| compound | symmetry | theory | remark | formation energy [eV per atom] | experiment |
|---|---|---|---|---|---|
| rhombohedral ordered In0.5Ga0.5S0.5Se0.5 | R3m | rSCAN | doubtful: it includes the strain energy of another functional's geometry | -0.65 | - |
| rhombohedral HgCdAsI | R3m | MACE-MPA-0 (machine-learned potential) | - | -0.23 | - |
| α-caesium chloride | Pm-3m | LDA | - | -2.18 | formation enthalpy = -442.8 kJ/mol, or -2.295 eV/atom (298 K) |
| GdInN2 | R-3m | PET-OMat-S (machine-learned potential) | - | -0.71 | - |